DFT results

rev-vdW-DF2 run on HCO adsorbed on the Mo(110) surface at an ethylbenzene precoverage of 1.7 nm⁻², 1.75 nm² cell, PhEt: ethylbenzene (remark: the search may have missed a lower arrangement of the layer) finished: nearest-neighbour C_ads–Mo_surf distance = 2.14 Å, nearest-neighbour O_ads–Mo_surf distance = 2.08 Å, d(C–H) in the adsorbate = 1.10 Å, d(C–O) in the adsorbate = 1.43 Å
rev-vdW-DF2//r²SCAN+rVV10 run on HF-covered InP(110) (4.1 HF/nm², initially bare), reaction HF(g) → HF(surface, split or whole), 1.47 nm² cell (remark: r2SCAN+rVV10 missed its lab check on metals; a rebuilt layer, which a real surface needn't reach) finished: mean ΔE_rxn from zero up to this coverage = -1.00 eV, average reaction energy from 2.0 per nm² to this coverage = -1.02 eV
scalar-relativistic PBE0 run on isolated neutral Sr–La diatomic system, lowest electronic state found, classical scattering by the repulsive part of the potential, by centre-of-mass energy (remark: not checked against measurements) finished: MTCS at 100 eV = 5.85 Å², MTCS at 300 eV = 3.57 Å², MTCS at 1000 eV = 1.90 Å², MTCS at 3000 eV = 1.01 Å²
r²SCAN-D4//ωB97X-D3(BJ) run on gas-phase dissociative electron attachment e⁻ + Rh(EtCp)(CO)2 → Rh(CO)2 + EtCp⁻ (remark: not checked against measurements) finished: minimum energy thermochemically required for the reaction at 0 K = 2.13 eV
DFT (r2SCAN) run on 4H-carborundum [P63mc], Cu in an interstitial position (Cu_i), in its lowest form at each charge (remark: not checked against measurements) finished: relaxation volume ΔV_rel of the +1 charge state, Fermi energy at the valence band edge = 10.3 Å^3, V_rel (q = +1, EF = CBM) = 10.6 Å^3, linear strain dependence of the formation energy under in-plane biaxial tension on (001), defect charge +1, Fermi level pinned at the valence band edge = -301 meV/%, formation energy strain slope, uniaxial tension ∥ [100], q = +1, EF − E_VBM = 0 = -120 meV/%
r²SCAN+rVV10 run on monoclinic P21/c Hf0.5Zr0.5O2 with 6.25% cation-site Y doping and 1.56% of O sites vacant for charge compensation, clamped to the polar phase's (111) plane at +2% biaxial strain, in its own lowest orientation, one quasi-random Hf15Zr15Y2O63 cell finished: density ρ = 7.996 g cm⁻³, effective polar phonon frequency ω_eff = 338 cm^-1
r²SCAN with a full core hole run on amorphous form of InGaZnO4, O atom (of a hydroxyl; neighbours Ga at 1.91 Å (which has 5 O), In at 2.27 Å (6 O), In at 2.57 Å (6 O); H at 0.982 Å; 0.98 Å from the defect) at interstitial H (charge +1; as a hydroxyl; nearest metals Ga at 2.4 Å, In at 2.5 Å, In at 2.7 Å, In at 2.9 Å and In at 3.0 Å), 1 eV broadening, energy scale calibrated to ZnO's measured peak (remark: such values missed their lab check; a learned potential made the glass) finished: leading-edge position of the O K-edge XAS at σ_abs = 0.25 Mb = 533.38 eV, O K-edge XAS intensity-weighted average energy (IWAE, 528–548 eV) = 539.52 eV, photon energy of the 1st of 4 absorption maxima at the oxygen K edge = 536.0 eV, O K-edge XAS peak position (peak 2 of 4) = 539.1 eV, hν at O K-edge XAS peak 3 of 4 = 542.3 eV, E_peak (O K-edge XAS, peak 4 of 4) = 543.9 eV
DFT (r2SCAN) run on amorphous form of Ga2O3, Ga atom (bonded to 6 O; 3.28 Å from the defect) at an O vacancy holding two H (charge 0; as two H on metals; the missing O was bonded to 3 Ga; nearest metals Ga at 1.8 Å, Ga at 1.8 Å, Ga at 2.5 Å, Ga at 3.1 Å and Ga at 3.5 Å) (remark: such values missed their lab check; a learned potential made the glass) finished: ⁷¹Ga quadrupole coupling constant (C_Q) = 9.3 MHz, quadrupolar asymmetry = 0.34
B2GP-PLYP-D3(BJ)//ωB97X-D3(BJ) run on gas-phase dissociative ionization e⁻ + Zn(MeCp) → Zn + MeCp⁺ + 2 e⁻ (remark: not checked against measurements; a ground state's spin is unsure) finished: minimum energy thermochemically required for the reaction at 0 K = 8.50 eV
RPBE//rev-vdW-DF2 run on SiIN(C(CH3)(NCH3))(CH3)* → Me-amd* + SiI* on the Co/Si-terminated CoSi(100) surface, Me-amd: N,N'-dimethylacetamidinate (remark: not checked against measurements; an adsorbate has partly split; close to its periodic image, so may depend on the cell's size) finished: reaction energy with each species adsorbed separately = -0.53 eV
r²SCAN-D4//ωB97X-D3(BJ) run on dissociative electron attachment to gas-phase TiBr yielding Br⁻ and Ti (remark: not checked against measurements; a ground state's spin is unsure) finished: minimum energy thermochemically required for the reaction at 0 K = 1.21 eV
r²SCAN on r²SCAN+rVV10 geometries run on bare TiN(100) surface, surface Ti atom (bonded to 5 N, and to 2 C of the adsorbate; 0.3 Å above the adsorbate-free surface's top heavy atom) beside intact adsorbed tricarbonyl(2,3-dimethylbutadiene)ruthenium, coverage 0.86 per nm² finished: ground-state Bader charge of Ti = 1.82 e, Bader charge of Ti with the core hole (hole charge included) = 1.45 e